Simulation summary

Task: estimate the r2SCAN+D3(BJ) result for Hg3Zn3Se3Te2S (space group P31m, trigonal).
Answer: ΔE_f -0.46 eV per atom

Q: What does r2SCAN+rVV10 give for romarchite (tin monoxide)?
A: The ΔE_f is -1.45 eV per atom.
In experiments on it, the formation enthalpy is -1.481 eV/atom (298 K).